{"compound": "SmNi₂Si", "space_group": "#62", "method": "PBE", "cell volume per atom [Å3/atom]": 16}